Calculated properties

r²SCAN with semicore states predicts that an O atom (bonded to 1 In, 1 Ga and 2 Zn at 1.94 to 2.24 Å) in amorphous indium gallium zinc oxide with an atomic ratio of In:Ga:Zn = 3:1:2 (melt-quench model no. 1, without defects) (remark: such values missed their lab check; a learned potential made the glass) has a ¹⁷O quadrupolar coupling constant C_Q of 2.92 MHz.
LAK + Boltzmann transport with a constant mean free path predicts that YNi$_{4}$As$_{2}$ in P4$_{2}$/mnm (r2SCAN-optimized geometry) (remark: the same calculation in r2SCAN missed its lab check) has a Hall carrier concentration n$_{H}$ at 295 K (from the magnitude of the mean R$_{H}$) of 16.4 ×10²² cm⁻³ and a Hall mobility at 295 K divided by the mean free path in nm of 0.227 cm²/(V s).
B2GP-PLYP-D3(BJ)//ωB97X-D3(BJ) gives the gas-phase dissociative electron attachment e⁻ + SiHFClBr → SiFClBr⁻ + H (remark: not checked against measurements) a thermochemical onset at 0 K of 1.04 eV.
PBEsol on r²SCAN geometries gives Cu diffusing by the vacancy mechanism in V$_{2}$AlC in P6$_{3}$/mmc (substituting for Al, as a complex with a vacant Al site) (remark: not checked against measurements; activation energies built on it missed their lab check) an in-plane migration barrier, (001) plane of 0.84 eV and a peak energy of the highest impurity–vacancy exchange step, measured from the most strongly bound impurity–vacancy pair of 0.81 eV.